Calculated properties

## HAs2PO6 (P21/c)
DFT-HSE06 results
calculated energy band gap: 5.4 eV

## TiNbSb (Pnma)
DFT-r2SCAN results
optical absorption per unit volume of a small spherical particle in water between 400 and 700 nm: 14 μm²/μm³
optical absorption per unit volume of a small spherical particle in water between 700 and 1350 nm: 4.6 μm²/μm³

## Ta7Mo (Pmmm)
DFT-r2SCAN results
calculated band gap in the presence of spin-orbit coupling: 0.00 eV

## CsFeInH6 (P312)
DFT-r2SCAN results
ΔHf: -0.1 eV/atom

## CaNiGa2 (Cmcm)
DFT-r2SCAN results
remark: metallic, and in good metals electrons carry most of the heat
Wiedemann–Franz electronic thermal conductivity at room temperature: 41 W/m·K
ratio of bulk to shear moduli (K/G): 1.74
longitudinal wave speed cL: 4.64 km/s
S-wave velocity VS: 2.65 km/s
mean sound speed: 2.94 km/s
θD: 334 K
κph,min: 0.81 W/m·K

## Co2Rh3Pt4 (C2/m)
DFT-r2SCAN results
μ_Co: 2.29 μ_B

## BaSrNbWO6 (F-43m)
r2SCAN+U results
electron effective mass mn* (density of states): 1.6 m0
effective conduction band density of states (300 K): 4.9e+19 cm⁻³
CB1–CB2 separation within the CBM spin channel: 0.72 eV
hole effective mass mp*: 1.4 m0
hole density-of-states effective mass: 2.9 m0
valence band effective density of states Nv at room temperature: 1.2e+20 cm⁻³

## Tb2TeSe2 (Immm)
r2SCAN+rVV10 results
distance between the nearest terbium and selenium atoms: 2.84 Å
distance between the nearest terbium and tellurium atoms: 3.06 Å

## ScTi2S4 (C2/m)
DFT-r2SCAN results
DOS at EF: 0.42 per eV per atom

## Sr3Pt2Al2 (Pbcm)
DFT-r2SCAN results
DOS at EF: 0.50 per eV per atom

## Ba5SrTe6 (C2/m)
r2SCAN+rVV10 results
⟨q_Bader⟩(Ba): 1.41 e
⟨q_Bader⟩(Sr): 1.50 e
⟨q_Bader⟩(Te): -1.43 e

## LaScPd2Ge2 (P-3m1)
DFT-r2SCAN results
⟨q_Bader⟩(La): 1.59 e
⟨q_Bader⟩(Sc): 1.61 e
⟨q_Bader⟩(Pd): -0.98 e
⟨q_Bader⟩(Ge): -0.62 e